Computed values

At the r2SCAN-L level, ordered ScSb$_{0.5}$As$_{0.5}$ in R$\bar{3}$m shows an enthalpy of formation of -1.27 eV per atom.